## triclinic ordered Ba2GeTe2.5Se1.5 (space group #1)
hybrid DFT (HSE06) results
calculated least direct gap: 1.46 eV

## Rb2ThSi3O9 (space group P63/m)
hybrid DFT (HSE06) results
calculated least direct gap: 6.34 eV